First-principles data

Cs2MnSn3O8 (R3m) by HSE06 hybrid DFT → energy of formation -1.69 eV per atom
CrTiSbO6 (P42nm) by PBEsol+DMFT at 600 K → magnetic ions' share of the states at the poorer edge of the gap by DMFT, taken as 0 if there is no gap or a wide band sets it 9 %
LuSnSbO6 (P312) by r2SCAN meta-GGA → calculated least direct gap 3.67 eV
K2LiMnH6 (P-3m1) by r2SCAN meta-GGA (remark: the magnetic order is undecided) → largest atomic moment 1.56 μB, magnetisation 0.17 T, lead of parallel spins over the best other order 0.0 meV per magnetic atom